{"compound": "BaMg2P2O8", "space_group": "P-3", "system": "-3% biaxial strain in the (0001) plane", "method": "HSE03", "calculated band-gap energy [eV]": 6.5}
{"compound": "magnesium phosphide (Mg7P3)", "space_group": "P6_3mc, hexagonal", "method": "PET-OMat-S (machine-learned potential)", "C44 [GPa]": 20.46, "Poisson's ratio (Voigt–Reuss–Hill average)": 0.362, "longitudinal sound velocity v_l (polycrystalline) [km s⁻¹]": 5.487, "v_t (polycrystal) [km s⁻¹]": 2.552, "elastic Debye temperature θ_D [K]": 316.2}